Calculated properties

Compound, Space group, System, Theory, Result
BaSrNiVO6, F-43m, -, r2SCAN meta-GGA, formation energy from the elements -2.43 eV/atom
CuCo3Al2, "P4/mmm, No. 123", -, BLYP, density of electronic states g(E) within roughly 0.2 eV on either side of the Fermi level 0.896 states/eV per atom; degree of spin polarisation around EF -59.26 %; highest spin moment of any atom 0.531 μ_B
ordered NiS0.5Se0.5, "P-4m2, No. 115", -, r2SCAN meta-GGA, density 5.579 g/cm³; mean nearest-neighbour (NN) spacing 2.225 Å; unit-cell edge length a 3.387 Å; unit cell dimension c 5.927 Å; mean bond length between the Ni site and its 4 nearest neighbours 2.251 Å
Cr4CoNiB4, "Pmmm, No. 47", -1% (100) biaxial strain, MACE-MPA-0 (machine-learned potential), energy relative to the unstrained structure 2.724 meV atom⁻¹; half-trace of the in-plane stress tensor (compression negative) -5.100 GPa
Pb4MgS5, "I4, No. 79", -, PET-OMAD-S (machine-learned potential), formation energy from the elements -0.71 eV/atom
Ta3VCo2, "Fmm2, No. 42", "+1.5% strain along the [001] axis, no transverse cell relaxation", HSE06 hybrid DFT, computed energy gap 0.00 eV
C10H8BrN3O2, "P21/m, No. 11", -1% (001) biaxial strain, HSE06+D3(BJ), "computed direct gap Eg,dir 3.308 eV"
Nb2Co3Mo, "R-3m, No. 166", -, r2SCAN+rVV10, density of electronic states g(E) within roughly 0.2 eV on either side of the Fermi level 0.994 states/eV per atom